Computed values

MoSi2-type Hf2Cu by vdW-DF3-opt2 -> ΔEf -0.17 eV/atom